DFT results

Within HSE06, a Sc atom occupying a vanadium lattice site in VHfO$_4$ [C2/m] (1/6 substitution) is found to have a calculated largest E$_g$ near the Fermi energy of 2.449 eV, a calculated energy separation between the highest filled and lowest empty states of 2.449 eV, a total spin moment per cell of 4 μ_B and a highest spin moment of any atom of 0.795 μ_B.